When the (100) surface of Co1 Fe2 Mn2 in C2/m, #12 (17.2 Å film) is calculated with PET-OMat-S (machine-learned potential), the surface energy σ is 2.70 J m-2.
We ran TPSS on the (110) surface of Ge1 Se1 Sn1 Te1 in P4mm, #99 (11.8 Å film) (remark: doubtful: it includes the strain energy of another functional's geometry) and found that its surface energy σ is 0.12 J m-2.
We ran WC on the (100) surface of γ-TiCu in P4/nmm (9.2 Å film) (remark: doubtful: it includes the strain energy of another functional's geometry) and found that its surface energy σ is 2.27 J m-2.
When the (101) surface of γ-TiAl in P4/mmm (9.2 Å film) is calculated with PET-MAD-S 1.6 (machine-learned potential), the surface energy σ is 1.87 J m-2.
In the lab, SiO2 (phase not stated) shows a mean surface energy of 0.287 J/m² (surface free energy in vacuo). We ran r2SCAN on the (110) surface of orthorhombic tridymite (silicon dioxide) in C2221, #20 (4.4 Å film) (remark: doubtful: it includes the strain energy of another functional's geometry) and found that its surface energy σ is 0.66 J m-2.
We ran PBE on the (10-10) surface of aluminum nitride (8.1 Å film) and found that its surface energy σ is 2.09 J m-2.
When Pd (fcc, Fm-3m) is measured, the mean surface energy is 2.1 J/m². When the (110) surface of palladium (16.4 Å film) is calculated with r2SCAN (remark: doubtful: it includes the strain energy of another functional's geometry), the surface energy σ is 1.89 J m-2.
We ran PBEsol on the (11-20) surface of Ga2 Y1 in P6/mmm, #191 (10.6 Å film) (remark: doubtful: it includes the strain energy of another functional's geometry) and found that its surface energy σ is 1.44 J m-2.
We ran PBEsol on the (100) surface of ordered In0.5Ga0.5P in Pmn21, #31 (6.0 Å film) and found that its surface energy σ is 0.79 J m-2.
When the (100) surface of TiAl3-type VPd3 (3.8 Å film) is calculated with PBEsol, the surface energy σ is 2.10 J m-2.
We ran LAK on the (001) surface of perovskite MgGeO3 in Pnma (5.0 Å film) (remark: doubtful: it includes the strain energy of another functional's geometry) and found that its surface energy σ is 1.41 J m-2.
When the (110) surface of FeCo2Pd in P4mm (3.7 Å film) is calculated with PET-OMat-S (machine-learned potential), the surface energy σ is 2.03 J m-2.